DFT results

compound & space group & case & functional & remark & result \\
\hline
Nb4P5 & I4/m & - & GGA-PBEsol & - & density of states within about 0.2 eV of the Fermi energy 0.550 states/eV per atom \\
Ca₆Cd₂N (calcium cadmium nitride) & Fm3̄m & under biaxial strain of +1% in the (111) plane, other dimensions fixed & r2SCAN+SOC & - & density of states within about 0.2 eV of the Fermi energy 0.711 states/eV per atom \\
intermetallic CsKBi₃ & Fmmm & - & HSE & - & density of states within about 0.2 eV of the Fermi energy 0.161 states/eV per atom \\
Ag₂CuK₂PdS₄ & Cm & - & BEEF-vdW & doubtful: the cell's symmetry or starting geometry may have kept it from a lower structure & density of states within about 0.2 eV of the Fermi energy 0.290 states/eV per atom \\
intermetallic TiZnPb₂ & P4/mmm & - & optB86b-vdW & - & density of states within about 0.2 eV of the Fermi energy 0.678 states/eV per atom \\
Sr2CuO3 & Immm & - & BEEF-vdW & - & density of states within about 0.2 eV of the Fermi energy 0.131 states/eV per atom \\
B19 MoRh & Pmma & +1% biaxial strain in the (100) plane & AM05 & - & density of states within about 0.2 eV of the Fermi energy 0.828 states/eV per atom; mean Fermi speed 4.797 10⁵ m/s \\
AuC₂GeHf₄ & P6̄m2 & -1.5% equibiaxial strain in (0001) & r2SCAN+SOC & - & density of states within about 0.2 eV of the Fermi energy 0.427 states/eV per atom; strain energy 7.330 meV per atom; average in-plane stress (tensile positive) -4.967 GPa \\
intermetallic RuCu₄Ni & Amm2 & - & r²SCAN & - & density of states within about 0.2 eV of the Fermi energy 0.775 states/eV per atom \\
NaCl-type GaTe & - & +1% uniaxial deformation along [110], cell otherwise fixed & HSE & - & density of states within about 0.2 eV of the Fermi energy 0.393 states/eV per atom; mean Fermi speed 11.48 10⁵ m/s \\
intermetallic CoRu₂Cu & P4/mmm & - & WC & - & density of states within about 0.2 eV of the Fermi energy 1.223 states/eV per atom; mean Fermi speed 3.267 10⁵ m/s; spin polarisation in the vicinity of the Fermi level -12.00 %; max. atomic spin moment ms 0.585 μ_B; M_orb for the most magnetic atomic species 0.025 μ_B \\
body-centered cubic Sn & - & - & GGA-PBEsol & - & density of states within about 0.2 eV of the Fermi energy 0.572 states/eV per atom; mean Fermi speed 14.98 10⁵ m/s \\
Ge3SSe2Te3 & P3m1 & - & HSE & - & density of states within about 0.2 eV of the Fermi energy 0.373 states/eV per atom \\
TiVO₄ (titanium vanadium oxide) & I4̄m2 & - & LDA & - & density of states within about 0.2 eV of the Fermi energy 0.531 states/eV per atom; spin polarisation in the vicinity of the Fermi level 87.73 %; max. atomic spin moment ms 0.854 μ_B \\
InSb (indium antimonide) & P6₃/mmc & under 1 GPa pressure & LDA (VWN) & - & density of states within about 0.2 eV of the Fermi energy 0.524 states/eV per atom \\
Mn6ZnSn & Pm & - & HSE & doubtful: the cells may be in different spin or electronic states, so their differences needn't come from the stated change & density of states within about 0.2 eV of the Fermi energy 0.363 states/eV per atom; spin polarisation in the vicinity of the Fermi level 12.84 %; max. atomic spin moment ms 3.840 μ_B \\
MoP & P63/mmc & +1% biaxial strain in the (0001) plane & WC & - & density of states within about 0.2 eV of the Fermi energy 0.425 states/eV per atom; mean Fermi speed 5.863 10⁵ m/s \\
CuPbS3 & P21/m & - & LDA & doubtful: the cell's symmetry or starting geometry may have kept it from a lower structure & density of states within about 0.2 eV of the Fermi energy 0.525 states/eV per atom \\
Bi2Te3-type In2Te3 & R-3m & +1.5% uniaxial strain along [11-20] & HSE06+D3(BJ) & - & density of states within about 0.2 eV of the Fermi energy 0.171 states/eV per atom; strain energy 1.305 meV per atom; stress along the uniaxial loading direction (positive for tension) 0.943 GPa \\
FeB-type SiTi & - & - & rev-vdW-DF2 & - & density of states within about 0.2 eV of the Fermi energy 0.309 states/eV per atom \\
GeSc₄Te₃ & Pm3̄m & - & WC & doubtful & density of states within about 0.2 eV of the Fermi energy 0.457 states/eV per atom \\
Y₂RePt₃Si₄ (yttrium rhenium platinum silicide) & P4̄m2 & - & r2SCAN+rVV10 & - & density of states within about 0.2 eV of the Fermi energy 0.331 states/eV per atom \\
La₂Au₃Al₄Ge (lanthanum gold aluminum germanide) & P4̄m2 & - & HSE & - & density of states within about 0.2 eV of the Fermi energy 0.309 states/eV per atom \\
intermetallic Sr₄RhAg₃ & R3̄m & same cell size and shape as Ca₄RhAg₃ & HSE & - & density of states within about 0.2 eV of the Fermi energy 0.448 states/eV per atom; G_Hill 22.62 GPa; E_Hill 60.56 GPa; elastic tensor component C11 95.92 GPa; elastic tensor component C12 51.12 GPa; elastic tensor component C13 42.33 GPa \\